With DFT-r2SCAN, we obtain for MgHfRhPd (space group F-43m) a shortest Hf–Rh distance of 2.77 Å, a shortest Mg–Pd distance of 2.77 Å and a shortest Mg–Rh distance of 2.77 Å.
Calculations on WPt12Zn3 (space group P4/mmm, no. 123) with DFT-r2SCAN yield a shortest Pt–Zn distance of 2.71 Å, a NN Pt–Pt separation of 2.74 Å and a shortest W–Pt distance of 2.74 Å.
With r²SCAN+rVV10, we obtain for Bi2SnSe4 (space group R-3m) a shortest Bi–Se distance of 2.85 Å and a shortest Sn–Se distance of 2.98 Å.
With DFT-r2SCAN, we obtain for K2CrF8 (space group C2/m, no. 12) a shortest Cr–F distance of 1.73 Å, a NN F–F separation of 1.98 Å and a shortest K–F distance of 2.59 Å.
With DFT-r2SCAN, we obtain for ZrIrGa4 (space group Cmcm, no. 63) a shortest Ir–Ga distance of 2.44 Å, a NN Ga–Ga separation of 2.66 Å and a shortest Zr–Ga distance of 2.73 Å.
With DFT-r2SCAN, we obtain for Li4AlRuO6 (space group C2, no. 5) a shortest Al–O distance of 1.91 Å, a shortest Ru–O distance of 1.95 Å and a shortest Li–O distance of 2.02 Å.
With DFT-r2SCAN, we obtain for Nb4CoSi (space group P4/mcc) a NN Co–Co separation of 2.50 Å, a NN Si–Si separation of 2.50 Å and a shortest Nb–Co distance of 2.58 Å.
With DFT-r2SCAN, we obtain for ZrAlGe (space group Cmcm, no. 63) a NN Al–Al separation of 2.74 Å and a shortest Zr–Ge distance of 2.75 Å.